compound	case	method	remark	result
free-standing (100) slab of monoclinic (P21/c) HfO2 with 6 cation layers	HF coverage of 2 per 27 Å² on each side	r2SCAN+rVV10	not checked against measurements	layer-averaged cation Bader charge (cation layer 1 from the surface, mean of top and bottom) 2.70 e; layer-averaged cation Bader charge (cation layer 2 from the surface, mean of top and bottom) 2.66 e; layer-averaged cation Bader charge (cation layer 3 from the surface, mean of top and bottom) 2.65 e
free-standing Hf0.5Zr0.5O2 slab (parent phase: polar orthorhombic Pca21, orientation: (001), cation layers: 8)	polar c axis, alternating Hf/Zr planes, (1×2) surface cell, 1 O²⁻ added to the positive face and as many removed from the negative face per 53 Å²	r2SCAN+rVV10	not checked against measurements	average cation Bader charge in cation layer 1 (counted from the positive polar surface) 2.58 e; average cation Bader charge in cation layer 2 (counted from the positive polar surface) 2.66 e; average cation Bader charge in cation layer 3 (counted from the positive polar surface) 2.67 e; average cation Bader charge in cation layer 4 (counted from the positive polar surface) 2.67 e; average cation Bader charge in cation layer 5 (counted from the positive polar surface) 2.67 e; average cation Bader charge in cation layer 6 (counted from the positive polar surface) 2.67 e
a free-standing (100) film of 5 cation layers cut from antipolar orthorhombic (Pbca) ZrO2	indexed on a 10.1 × 5.3 × 5.1 Å cell, bare	r2SCAN+rVV10	not checked against measurements; it may have no barrier to the lower form; only metastable	mean Bader charge of the cations in cation layer 1 from the higher-vacuum-level face 2.58 e; mean Bader charge of the cations in cation layer 2 from the higher-vacuum-level face 2.67 e; mean Bader charge of the cations in cation layer 3 from the higher-vacuum-level face 2.67 e; mean Bader charge of the cations in cation layer 4 from the higher-vacuum-level face 2.67 e; mean Bader charge of the cations in cation layer 5 from the higher-vacuum-level face 2.60 e